First-principles data

| Crystal | Symmetry | Case | Theory | Remark | Result |
|---|---|---|---|---|---|
| InGa7Se6S2 | P3m1 | at 1.5 GPa | PET-OMAD-S+D3(BJ) (machine-learned potential) | without LO-TO splitting | top optical phonon 334 cm-1 |
| RuAuZn2 | Fm-3m | - | r²SCAN+SOC | - | density of states within about 0.2 eV of the Fermi level 0.371 states/eV per atom; mean Fermi velocity 5.652 10⁵ m/s |
| Be3Fe | P4/mmm | under uniaxial strain of +1.6% in the [110] direction | MACE-MPA-0 (machine-learned potential) | not the ground state | volume 8.2 Å³/atom |
| ordered Mg0.5Zn0.5Se | P-4m2 | biaxially strained by +2.25% in the (001) plane | DFT-LDA | - | volume 23.9 Å³/atom |